First-principles data

dissociative (e, 2e) ionization of an isolated (TaF5)2 cluster into TaF5⁺ and TaF5 | r²SCAN-D4//ωB97X-D3(BJ) (remark: not checked against measurements) | thermodynamic threshold energy at 0 K: 14.45 eV
alpha-quartz SiO2 [P3221], F on O's site next to P on Si's site, charge 0, atom: P with 3 O at 1.60 to 1.64 Å, part of the defect | r²SCAN ΔSCF (remark: such values missed their lab check, which had only other elements) | P 2p BE shift referenced to the phosphorus-on-silicon defect with charge +1: -4.24 eV | initial-state component of the P 2p XPS chemical shift, referenced to phosphorus substituting for silicon in the +1 charge state: -4.09 eV | final-state component of the P 2p CLS (vs. P_Si with q = +1): -0.15 eV
Si, Mo_Si, neutral charge state, spin magnetic moment 2 μB | HSE06 (partly with r²SCAN force constants) + T-matrix (remark: not checked against measurements; leaves out scattering by the defect's spin or reorientation; from a small supercell, whose images affect the defect strongly) | frequency of resonant phonon scattering: 2.4 THz
HfN [#225], vacancy-mediated migration of silver, N-site substitutional–vacancy pair, vacancy also on the N site | RPBE on r²SCAN geometries (remark: not checked against measurements) | impurity–vacancy binding energy (positive if attractive): 0.15 eV
beta-Si3N4, C_Si, net charge 0 e | r²SCAN | mean Bader charge on 4 N atoms at 1.5 Å from the defect centre: -1.83 e | mean Bader charge on 2 Si atoms at 2.8 Å from the defect centre: 3.08 e | mean Bader charge on 2 Si atoms at 2.9 Å from the defect centre: 3.07 e | mean Bader charge on 4 Si atoms at 3.0 Å from the defect centre: 3.07 e | Bader charge of one N atom 3.2 Å from the defect center: -2.31 e | Bader charge of one N atom 3.3 Å from the defect center: -2.32 e
amorphous Ta2O5 with 4.7 OH per nm², MoCl5 adsorbed on a full inhibitor layer of butylphosphonic acid (bound by BuPO3H2 + OH* → PC4H10O3* + H2O; 4.7 per nm²), less one molecule per cell,, 1.27 nm² cell | rev-vdW-DF2//r²SCAN+rVV10 (remark: not checked against measurements; includes a rearrangement of the surface; one patch of a glass that a learned potential made; the reference layer relaxed to a lower form; the slab has a lower form) | non-dissociative adsorption energy (negative if bound): -0.94 eV
Ge-doped GaN (P63mc, 6.25% of N sites substituted, 2.7×10²¹ cm⁻³), periodically repeated neutral dopants, lattice constants fixed at the undoped r2SCAN values, no SOC | HSE06 on r²SCAN geometries (remark: not checked against measurements) | dopant-induced CB edge shift (host-core reference): 0.045 eV | spectral weight retained by the conduction band edge: 82 % | fraction of the conduction band edge state on germanium: 1.0 % | CBM spin splitting (minority − majority): 0.024 eV
zircon-type HfSiO4, V_Hf, charge -2, atom: O with 1 O at 1.49 Å and 1 Si at 1.70 Å, 1.9 Å from the defect | r²SCAN ΔSCF (remark: such values missed their lab check; less sure, as charge may have moved towards the hole) | O 1s core-level shift (CLS) referenced to the ideal bulk crystal: 1.31 eV | final-state contribution to the O 1s core-level shift relative to the perfect crystal: -0.25 eV